Calculated properties

TlInCl6 in #5 (under biaxial strain of -1.2% in the (001) plane) was studied in PBEsol+D3(BJ) (remark: doubtful), where its hole effective mass (harmonic mean over directions) equals 2.743 mₑ.
C16H4Cl4N4 in #2 (at 4 GPa) was studied in LDA (remark: doubtful), where its hole effective mass (harmonic mean over directions) equals 1.487 mₑ.
Within LDA, MgPbZn2Se4 in #121 is found to have a hole effective mass (harmonic mean over directions) of 0.739 mₑ.
CdZrSi2O7 in #5 (-1.5% strain applied along the [100] axis) was studied in LDA, where its hole effective mass (harmonic mean over directions) equals 2.181 mₑ.
Within r²SCAN, Li2CdSiS2Se2 in #7 is found to have a hole effective mass (harmonic mean over directions) of 1.008 mₑ, a median photon energy hν for optical transitions of 6.718 eV and an energy relative to the ordered Fmm2 structure of -2.940 meV per atom.
Within r²SCAN, Ca4Mg2As2BiSb in #8 is found to have a hole effective mass (harmonic mean over directions) of 0.473 mₑ.
C12H12N2Te2 in #2 (+2.4% strain applied along the [001] axis) was studied in rVV10, where its hole effective mass (harmonic mean over directions) equals 1.116 mₑ, its energy difference ΔE with respect to the unstrained lattice equals 0.177 meV per atom and its uniaxial tensile stress (negative in compression) equals 0.213 GPa.
alpha-nickel(II) molybdate (under biaxial strain of +0.8% in the (100) plane) was studied in r²SCAN (remark: doubtful), where its hole effective mass (harmonic mean over directions) equals 4.111 mₑ.